1. Zr on Mo's site beside a vacancy of Se in free-standing monolayer 2H-MoSe2: rev-vdW-DF2 (remark: such values missed their lab check) (-1/-2) level relative to the valence band maximum 1.29 eV, (-1/-2) level's depth below the conduction band minimum 0.20 eV, (-1/-2) transition level referenced to vacuum -4.24 eV
2. low quartz (silica), Ir$_\text{i}$ center, total magnetic moment 0 μB for q = -1 and 1 μB for q = -2, metastable configuration at q = -1: HISS (remark: such values missed their lab check) lattice relaxation energy in charge state -1, starting from the relaxed structure of charge state -2 1.44 eV, Huang-Rhys parameter for charge state -1, from the relaxed geometry of charge state -2 59, effective vibrational energy ħΩ of the charge -1 state along the -1/-2 configuration coordinate 20 meV, lattice relaxation energy in charge state -2, starting from the relaxed structure of charge state -1 1.73 eV, Huang-Rhys parameter for charge state -2, from the relaxed geometry of charge state -1 72, effective vibrational energy ħΩ of the charge -2 state along the -1/-2 configuration coordinate 20 meV
3. wurtzite GaN (P63mc), Ru on Ga's site, charge +1, no free-carrier scattering, averaged over directions: PBEsol (partly with r2SCAN force constants) + T-matrix and Boltzmann transport (remark: the same calculation in r2SCAN missed its lab check on dopants that give free carriers; the defect's scattering is probably a little low; from a small supercell, whose images affect the defect strongly) defect concentration n$_d$ that lowers κ$_L$ by 10% at room temperature 1e+19 cm⁻³, defect concentration n$_d$ that lowers κ$_L$ by 50% at room temperature 1.7e+20 cm⁻³
4. non-crystalline Ga-Zn oxide of metal composition Ga:Zn = 1:2, Ga atom (with a share of the trapped electrons; neighbours O at 1.88, 1.89 and 1.96 Å; nearest metal Zn at 2.46 Å; 2.29 Å from the defect) at interstitial H (charge -1; as a hydroxyl; nearest metals Ga at 2.3 Å, Zn at 2.3 Å, Zn at 2.4 Å, Zn at 2.6 Å and Zn at 2.7 Å): HSE06 ΔSCF on r2SCAN geometries (remark: not checked against measurements; a learned potential made the glass; metals trap two of the electrons, and in HSE06 such forms are almost never as stable as charge +1; includes a lasting rearrangement of the glass; without the cell's charged background, about 0.2 eV higher per unit of positive charge) Ga 2p XPS binding energy shift vs. the mean over Ga atoms in the defect-free film -0.65 eV
5. titanium on the boron site in freestanding monolayer h-BN: r2SCAN+rVV10 with spin–orbit coupling (remark: the electrons may not be bound; the conduction band edge is a weakly bound state; such values missed their lab check) (0/-1) level's depth below the conduction band minimum 0.63 eV
6. Al (Fm-3m), cleavage through a sheet of Au on Al sites in the (111) plane, 3.63 Au per nm² or 1 per 4 primitive cells of the plane, neutral cell, cut between atomic planes 2.30 Å apart: PBEsol on rescaled r2SCAN geometries (remark: not checked against measurements) relaxed work of separation W$_{sep}$ (both surfaces combined) 1.859 J/m²
7. the gas-phase reaction BH2F → BHF + H: CCSD(T)//PBE0-D3(BJ) (remark: not checked against measurements) enthalpy of reaction at 298 K 438.0 kJ mol⁻¹
8. bare W(110), reaction [C5H14NSi]* + Ta(NtBu)(NMe2)3 → NMe2* + [C5H14NSi]Ta(NtBu)(NMe2)2* (Ta(NtBu)(NMe2)3 = (tert-butylimido)tris(dimethylamido)tantalum) at a full inhibitor layer of (dimethylamino)trimethylsilane (bound by SiMe3(NMe2) → SiC5H14N* + ½ H2; 2.0 per nm²), 1.48 nm² cell, gas at 10 Pa: transition-state theory on r2SCAN+rVV10 (remark: not checked against measurements; from a constrained structure, not a true saddle; the final products' energy is unknown; with estimated vibrations) log10(r$_{net}$ / s⁻¹) per site at 150 °C, competing reactions neglected -29.8, log10(r$_{net}$ / s⁻¹) per site at 250 °C, competing reactions neglected -25.4, log10(r$_{net}$ / s⁻¹) per site at 350 °C, competing reactions neglected -22.4
9. WC (P-6m2), Co migration by the vacancy mechanism, on C's site, paired with a vacancy of C: r2SCAN (remark: not checked against measurements; activation energies built on it missed their lab check) migration barrier within the (001) plane 3.58 eV, E$_m$ (3D), upper bound 4.81 eV, energy of the highest solute–vacancy exchange transition state above the lowest-energy solute–vacancy pair 3.58 eV
10. BCl$_3$ on an otherwise clean Ir(111) surface, non-dissociative adsorption, θ = 0.98 nm⁻²: r2SCAN+rVV10 (remark: at best metastable, as a reacted form is lower in r2SCAN+rVV10) net charge of the adsorbed species by Bader partitioning -0.25 e, work function change upon adsorption 0.01 eV
11. an O vacancy with added N near the interface of amorphous SiO2 on amorphous InGaZnO4 (model 2), 0.5 Å into the amorphous InGaZnO4 from interface 1: HSE06 (remark: one site in one model; shallow levels aren't counted; includes a wider rearrangement of the stack; a charge that is stable in HSE06 wasn't tried in r2SCAN) stable charge state q at E$_F$ = E$_V$ (amorphous InGaZnO$_4$) 3 e, defect charge state with the Fermi level at the conduction band edge of amorphous InGaZnO$_4$ -1 e
12. hexagonal carbon (P6$_3$/mmc), graphitic phase, sheared on the (0001) plane in the [2$\bar{1}$$\bar{1}$0] direction, remaining stresses zero: r2SCAN+rVV10 frequency of the softest non-translational phonon mode in a small supercell under 10.1% shear strain (negative values denote imaginary modes) 0.89 THz
13. a-InGaZnO$_4$ (cooling rate 270 K/ps), O atom (bonded to 2 In and 1 Zn; to 2 In and 2 Zn without the defect; 3.18 Å from the defect) at an O vacancy (charge +2; the missing O was bonded to 2 In and 1 Zn; nearest metals Zn at 2.0 Å, In at 2.0 Å, In at 2.6 Å, Ga at 3.1 Å and Ga at 3.2 Å): r2SCAN (remark: such values missed their lab check; a learned potential made the glass) C_Q (e²qQ/h) of ¹⁷O 5.77 MHz, η$_Q$ 0.38
14. cubic BAs (F-43m), interstitial Si, charge +2, no free-carrier scattering: HSE06 (partly with r2SCAN force constants) + T-matrix and Boltzmann transport (remark: the same calculation in r2SCAN missed its lab check on dopants that give free carriers; from a small supercell, whose images affect the defect strongly) defect concentration n$_d$ that lowers κ$_L$ by 10% at room temperature 2.6e+17 cm⁻³, defect concentration n$_d$ that lowers κ$_L$ by 50% at room temperature 2.8e+18 cm⁻³
15. gaseous NbH4⁻, triplet, anion of: niobium tetrahydride: ωB97X-D3(BJ) Nb partial atomic charge (Hirshfeld) 0.10 e, Hirshfeld charge per H atom -0.28 e, Hirshfeld spin population ρ$_{spin}$(Nb) 1.88, Hirshfeld spin population on each H atom 0.03
16. hydroxylated monoclinic HfO2(-111), with 2.3 terminal OH, 2.3 bridging OH and 2.3 H2O per nm², O atom (in C2H3O2; bonded to C, and to Hf of the surface) of reacted acetic acid (split into C2H3O2 (on Hf) and H (on O)), coverage 0.76 per nm²: HSE06 ΔSCF on r2SCAN+rVV10 geometries (remark: its lab check passed, but had no case like this; other products may be lower) binding energy E$_b$ of the oxygen 1s level with respect to the vacuum level of the surface without adsorbates (calibrated to one measured line) 536.59 eV, O 1s core-level shift with respect to the substrate line 1.86 eV